DFT results

PET-OMat-S (machine-learned potential) run on zinc blende cadmium(II) telluride, neutral Te monovacancy, Cd-rich environment, 32 atoms per supercell finished: defect formation energy = 1.5 eV
DFT (PBE) run on gallium germanium telluride, neutral Ge-on-Te antisite defect in a sheet, 24-site supercell, all Δμ = 0 relative to the elemental phases finished: defect formation energy = 1.8 eV
MACE-MPA-0 (machine-learned potential) run on trigonal CdZn5S3Te3 [P3m1], neutral Te-on-S antisite defect (site 3 of 3), 36-site supercell, all Δμ = 0 relative to the elemental phases finished: defect formation energy = 0.3 eV
DFT (PBEsol) run on monoclinic Ta5NbN6 [Pm], neutral Nb-on-Ta antisite defect (site 3 of 5), 24-site supercell, all Δμ = 0 relative to the elemental phases finished: defect formation energy = 0.0 eV